Calculated properties

r²SCAN run on zinc-blende AlAs, complex formed by a beryllium-on-aluminum substitution and an arsenic vacancy, charge +2, C3v symmetry, local vibrational mode: the highest of 2 found about its light atoms, 2-fold degenerate finished: harmonic frequency ω = 557 cm-1, harmonic wavenumber for a supercell of 64 lattice sites with single-k-point sampling = 561 cm-1
HSE06 at r²SCAN's lattice run on alpha-quartz GeO2, complex formed by an yttrium-on-germanium substitution and hydrogen in an interstitial position, charge 0, C1 symmetry, local vibrational mode: the highest of 4, mainly a stretch of O-H finished: harmonic wavenumber for a supercell of 72 lattice sites with single-k-point sampling = 3440 cm-1
PBEsol run on bare (110)-oriented Mo, band of the symmetric N-C stretch of CH3 bonded to N (one mode per cell) at the reacting site after the step SiMe3(NMe2) → SiMe3* + NMe2*, computational cell 1.1 nm² in area (remark: such values missed their lab check in r2SCAN+rVV10; the product may have lower forms) finished: harmonic frequency ω = 916 cm-1
HSE06 at r²SCAN's lattice run on 3C-GaP, complex formed by a gallium vacancy and hydrogen in an interstitial position, charge -2, C3v symmetry, local vibrational mode: the highest of 3, mainly a stretch of P-H finished: harmonic wavenumber for a supercell of 64 lattice sites with single-k-point sampling = 2351 cm-1
r²SCAN+rVV10 run on Si(111) slab with H atoms on the remaining surface sites, band of the Si-H stretch of SiH bonded to three Si (2 modes per cell) beside the reacting site before the step B2H6(g) → BH3* + BH3(g) (at two neighbouring top atoms (bare Si and bare Si)), computational cell 1.2 nm² in area finished: intensity-weighted band centre (harmonic) = 2148 cm-1, ν_anh (Morse estimate) = 2069 cm-1, harmonic wavenumber ν̃ of the deuterated analogue (D instead of H) = 1545 cm-1
r²SCAN+rVV10 run on α-cristobalite SiO2(101) with 4.9 single silanols per nm², loss peak (mostly the O-H stretch of weakly hydrogen-bonded OH bonded to Si; the higher in wavenumber of 2 such) in the infrared difference spectrum (after less before, reacting groups only, field normal to the surface, 20 cm-1 line width) of the step O-H* + Ir(MeCp)(chd) → O-Ir(chd)* + MeCpH (chd = 1,3-cyclohexadiene), 1.6 nm² cell (remark: such values missed their lab check in r2SCAN+rVV10; the product may have lower forms) finished: harmonic frequency ω = 3772 cm-1
PBEsol run on 2H-WSe2, complex formed by a nitrogen-on-selenium substitution and a rhenium-on-tungsten substitution, 2H polytype, at the measured lattice, charge 0, Cs symmetry, local vibrational mode: the 2nd highest of 4 finished: harmonic frequency ω = 571 cm-1
rev-vdW-DF2 run on β-Si3N4(0001) covered with NH2 (6.0 nm⁻²) and NH (6.0 nm⁻²), band of the antisymmetric Si-N stretch of NH bonded to two Si (mixed with the bend of NH bonded to two Si; 9 modes per cell), computational cell 1.5 nm² in area (remark: such values missed their lab check in r2SCAN+rVV10) finished: intensity-weighted band centre (harmonic) = 931 cm-1
PBEsol at r²SCAN's lattice run on wurtzite GaN (P63mc), complex formed by a scandium-on-gallium substitution and a nitrogen self-interstitial, charge -1, C1 symmetry, local vibrational mode: the 2nd highest of 5 (remark: the structure may be metastable in r2SCAN) finished: harmonic frequency ω = 801 cm-1
PBEsol run on amorphous Al2O3 with 7.2 OH per nm², band of the Al-O stretch of OH bonded to Al and Hf (one mode per cell) at the reacting site after the step O-H* + HfCl4 → O-HfCl3* + HCl, 1.1 nm² cell (remark: such values missed their lab check in r2SCAN+rVV10; one small patch, and a learned potential made the glass; other bonds also changed, which the equation doesn't show; the product may have lower forms) finished: harmonic frequency ω = 619 cm-1
r²SCAN+rVV10 run on zinc-blende ZnS(110), with one H2S for each top Zn, a third of them split into SH and H, band of the S-H stretch of hydrogen-bonded SH2 bonded to Zn (the lower in wavenumber of 2 such; one mode per cell), 1.2 nm² cell finished: harmonic frequency ω = 2093 cm-1, harmonic wavenumber ν̃ of the deuterated analogue (D instead of H) = 1506 cm-1
r²SCAN+rVV10 run on bare Ru(0001), gain peak (mostly the umbrella of CH3 bonded to two Ru) in the infrared difference spectrum (after less before, reacting groups only, field normal to the surface, 20 cm-1 line width) of the step AlMe3 → AlMe2* + Me*, 1.0 nm² cell (remark: such values missed their lab check in r2SCAN+rVV10; the product may have lower forms) finished: harmonic frequency ω = 1336 cm-1